GGA-PBE run on Pt6Si2Ge in P-6, #174 (remark: doubtful: the cell and its end members may not have kept one structure) finished: Pt2Ge–Pt2Si mixing energy (P-62m endmembers as reference) = -7.817 meV per atom